Simulation summary

Pb2STe (space group C2/m) | hybrid DFT (HSE06) | calculated energy gap: 1.00 eV
BAl6P2As5 (space group Imm2) | TASK | calculated energy gap: 1.30 eV
nickel oxide NiO (space group I4/m) | DFT-PBEsol | calculated energy gap: 0.00 eV [lab value: NiO (Fm-3m): band gap 3.85 eV (p-type)]
SbAsTe3 (space group C2/m) | rev-vdW-DF2 (remark: doubtful: the gap is so narrow that the bands may be crossed or inverted) | calculated energy gap: 0.07 eV